Simulation summary

| Compound | Space group | Functional | Result |
|---|---|---|---|
| InSc<sub>2</sub>AlN<sub>4</sub> | P3m1 | DFT (PBE) | minimum optical phonon frequency ω<sub>min</sub> at the Γ point (imaginary modes negative) 84.33 cm⁻¹ |
| fluorite-type PtIn<sub>2</sub> | - | DFT (PBE) | mean density of states in a window of roughly ±0.2 eV centred on E<sub>F</sub> 0.375 states/eV per atom; average Fermi velocity 11.45 10⁵ m/s |